vdW-DF3-opt1 predicts that ZnIn₂ in No. 65 has a volume of 22.4 Å³ per atom.